Computed values

Pt5S7Se3 (space group P3m1), -1.6% uniaxial strain parallel to [1-100] | HSE06@PBE (remark: doubtful: the k-points may have missed a band edge, or a crossing of bands) | computed VBM–CBM gap: 0.48 eV
Pd3In2 (space group R-3m) | PET-OMat-S (machine-learned potential) | lowest zone-centre optic mode frequency (negative when imaginary): 57.77 cm^-1
WAlN2 (space group P3m1), +2.4% biaxial strain parallel to (0001) | PBEsol | computed VBM–CBM gap: 0.00 eV
Sc6Fe2Sn (space group Immm) | PBE | largest local spin magnetic moment μ_spin: 0.450 μ_B
potassium nonachlorodimolybdate(III) (space group P6_3/mmc), +3.6% biaxial strain parallel to (0001) | PBE | lattice parameter along the a axis: 7.431 Å | c: 17.40 Å | ρ: 2.507 g/cc | nearest-neighbor distance averaged over all atoms: 2.639 Å | shortest K–neighbor distance in the first coordination shell: 3.299 Å | longest K–neighbour distance in the first coordination sphere: 4.001 Å
TiTaMoAl9 (space group Fmm2) | PET-OMat-S (machine-learned potential) | lowest zone-centre optic mode frequency (negative when imaginary): 98.44 cm^-1
TiMoRu2N2 (space group P4mm) | LDA | density of states within about 0.2 eV of the Fermi energy: 0.766 states/eV per atom
Al2NP (space group P3m1), +1% biaxial strain in the (0001) plane | PET-OMat-S (machine-learned potential) (remark: without LO-TO splitting) | highest optical phonon frequency at Γ: 626 cm^-1